{"compound": "ZrHfSi2", "space_group": "Pmc21, No. 26", "method": "PBE", "DOS within ~0.2 eV of E_F [states/eV per atom]": 0.253}